First-principles data

compound  symmetry  system  theory  result
Ca2Rh3PtSn4  P-4m2, tetragonal  Pt_Rh⁰ (4-fold site), calculated in a cell of 30 atoms  DFT-PBEsol  density of states within about 0.4 eV of the Fermi level 0.561 states/eV per atom
Hf2IrPd  -  (001) surface slab, film thickness ~9 Å, plane indexed on the ordered lattice  DFT (LDA)  calculated band gap 0.00 eV